Calculated properties

Task: estimate the r2SCAN+U result for Ba2NpRuO6 in Fm-3m.
Answer: mean atomic volume 14.8 A^3/atom

Q: What does r²SCAN give for La2TiRh3Ge4 in P-4m2?
A: The mean atomic volume is 19.2 A^3/atom.

Q: What does r²SCAN give for Sr2Au4Zn3Ge in P-4m2?
A: The imaginary part of the dielectric constant due to interband transitions at 3 eV is 4.9 and the imaginary part of the dielectric constant due to interband transitions at 5 eV is 4.9.

Task: estimate the r²SCAN result for Zr3Mn in Cmcm.
Answer: number of electrons in occupied 4d states per Zr atom 3.1, band center ε_4d − EF of occupied Zr states -1.51 eV, number of electrons in occupied 3d states per Mn atom 5.6 and band center ε_3d − EF of occupied Mn states -2.88 eV

Q: What does r²SCAN give for BaMg2IrGe in P4/mmm?
A: The Mg quadrupolar coupling magnitude is 23.6 MHz, the highest NQR transition frequency for Mg is 6.84 MHz, the principal component of the electric field gradient at the germanium site is -23.3 ×10²¹ V/m², the EFG asymmetry (Ge) is 0.00, the Ge quadrupolar coupling magnitude is 111 MHz and the highest NQR transition frequency for Ge is 18.4 MHz.

Task: estimate the r²SCAN result for Ba3Be2[B4O9(OH)](BO3) in Cm.
Answer: electron band mass 0.70 m_0

Task: estimate the r²SCAN result for Hf5AlPb2 in I4/mcm.
Answer: reflectivity for light of wavelength 450 nm 47 %, reflectivity for light of wavelength 550 nm 43 %, reflectivity for light of wavelength 633 nm 48 % and reflectivity for light of wavelength 650 nm 49 %

Q: What does r2SCAN+rVV10 shifted to the HSE06 gap give for Ba2PoO in P4/nmm?
A: The ordinary refractive index at 589 nm is 2.53 and the index of refraction along c at a wavelength of 589 nm is 2.40.

Q: What does r2SCAN+rVV10 give for C8H12N2S4 in P21/c?
A: The number of electrons in occupied 3p states per S atom is 3.9 and the occupied S 3p band centre relative to the VBM is -2.72 eV.

Q: What does r²SCAN give for SrRh2Ga2 in P4/nmm?
A: The shortest Rh–Ga distance is 2.49 Å and the shortest Sr–Rh distance is 3.23 Å.

Q: What does r²SCAN give for NbNiGa in P63/mmc?
A: The mean atomic volume is 14.2 A^3/atom.

Task: estimate the r2SCAN shifted to the HSE06 gap result for MgNbIrZn in F-43m.
Answer: zero-frequency electronic refractive index 4.70, electronic contribution to the dielectric constant 22.1, optical constant n at 589 nm 7.98, energy at which direct absorption first reaches 1 per micrometre 1.64 eV, computed offset of the absorption onset above the band gap 0.35 eV and energy at which direct absorption first reaches 10 per micrometre 1.83 eV

Q: What does r²SCAN give for CsNpF8 in P4/nmm?
A: The principal component of the electric field gradient at the cesium site is 4.56 ×10²¹ V/m², the EFG asymmetry (Cs) is 0.00, the Cs quadrupolar coupling magnitude is 0.378 MHz, the highest NQR transition frequency for Cs is 0.081 MHz, the principal component of the electric field gradient at the neptunium site is 68.0 ×10²¹ V/m² and the EFG asymmetry (Np) is 0.00.

Task: estimate the r2SCAN+U+rVV10 result for C8H13BaCoNO10 in P-1.
Answer: net spin moment 0.09 μ_B/atom

Task: estimate the r²SCAN result for Ba2AgAu3 in Fmmm (remark: metallic, and in good metals electrons carry most of the heat).
Answer: B/G ratio 2.60, compressional wave velocity 2.77 km/s, shear wave velocity 1.40 km/s, average acoustic velocity 1.56 km/s, TD 152 K and amorphous limit of the lattice thermal conductivity 0.33 W/(m K)

Q: What does r²SCAN give for Sc2Au17 in R-3m?
A: The computed band gap Eg is 0.00 eV.

Q: What does r2SCAN+rVV10 give for Al7Te10 in R32?
A: The number of electrons in occupied 3p states per Al atom is 1.8, the number of electrons in occupied 5s states per Te atom is 1.7, the occupied Te 5s band centre relative to the VBM is -11.04 eV, the number of electrons in occupied 5p states per Te atom is 4.4 and the occupied Te 5p band centre relative to the VBM is -2.59 eV.

Q: What does r²SCAN give for Pd4InSb in Pnma?
A: The number of electrons in occupied 4d states per Pd atom is 9.4, the band center ε_4d − EF of occupied Pd states is -2.92 eV, the number of electrons in occupied 5s states per In atom is 1.1, the band center ε_5s − EF of occupied In states is -6.08 eV, the number of electrons in occupied 5p states per In atom is 2.0 and the band center ε_5p − EF of occupied In states is -3.30 eV.

Q: What does r2SCAN+rVV10 give for MnTaS4 in C2/m?
A: The d(log moment)/d(log volume) is 0.31 and the bulk modulus −V(∂P/∂V) is 31.4 GPa.

Task: estimate the r2SCAN+rVV10 result for C14H18Br2N2O2 in P21/c.
Answer: E(VB) − E(VB−1) 0.00 eV

Task: estimate the r2SCAN+U shifted to the HSE06 gap result for NiGaAtO6 in P-31c.
Answer: ordinary refractive index at 589 nm 2.46 and index of refraction along c at a wavelength of 589 nm 2.59

Q: What does HSE give for AlCrUO6 in P-31c?
A: The computed lowest direct bandgap is 2.64 eV and the computed Eg^SOC is 2.48 eV.

Q: What does r²SCAN give for CuAg3 in C2/m?
A: The orbital-resolved DOS at EF for Cu 3d (eV⁻¹ per Cu atom) is 0.088 and the orbital-resolved DOS at EF for Ag 4d (eV⁻¹ per Ag atom) is 0.040.

Task: estimate the r²SCAN result for TiCo6Al in P4/mmm.
Answer: 400–700 nm absorption cross section per volume of a sphere in water in the small-particle limit 12 μm²/μm³ and 700–1350 nm absorption cross section per volume of a sphere in water in the small-particle limit 3.4 μm²/μm³